Simulation summary

Crystal & Space group & Case & Theory & Remark & Result & experiment \\
\hline
ScGa3Al2N6 & P-4m2 & neutral Al vacancy, 48-atom cell & r2SCAN+rVV10 & - & computed largest energy gap near the Fermi level 0.955 eV; computed ε(lowest unoccupied) − ε(highest occupied) 0.749 eV & - \\
InHS & P-1 & chlorine at the sulfur position, on 1 of 8 sublattice sites & rVV10 & - & computed largest energy gap near the Fermi level 1.052 eV; computed ε(lowest unoccupied) − ε(highest occupied) 0.000 eV & - \\
m-hafnia & - & - & DFT-LDA & - & computed largest energy gap near the Fermi level 3.896 eV; computed ε(lowest unoccupied) − ε(highest occupied) 3.896 eV & band gap = 5.8 eV (monoclinic) \\
RbKAuSb (rubidium potassium gold antimonide) & P21/m & neutral gold-on-potassium antisite, supercell of 32 atoms & r2SCAN+D4 & - & computed largest energy gap near the Fermi level 1.190 eV; computed ε(lowest unoccupied) − ε(highest occupied) 1.190 eV & - \\
Ca3Lu4O9 & R3 & S substituting for O (site 3 of 3), 11.1% S & DD-RSH-CAM+SOC & - & computed largest energy gap near the Fermi level 5.967 eV; computed ε(lowest unoccupied) − ε(highest occupied) 5.967 eV & - \\
BiAlF6 (bismuth aluminum fluoride) & R-3 & germanium at the bismuth position, on 1 of 4 sublattice sites & DFT (PBEsol) & doubtful & computed largest energy gap near the Fermi level 2.631 eV & - \\
GaAl5N3P3 & P3m1 & - & PBEsol0 & doubtful: the cell isn't fully relaxed & computed largest energy gap near the Fermi level 0.890 eV; computed ε(lowest unoccupied) − ε(highest occupied) 0.890 eV & - \\
akimotoite (magnesium metasilicate) & R-3 & gold at the silicon position, 25% Au-doped & DD-r2SCANH & doubtful & computed largest energy gap near the Fermi level 3.925 eV & undoped MgSiO3 (enstatite, Pbca): band gap = 8.8 eV (300 K, normal-incidence specular reflectance) \\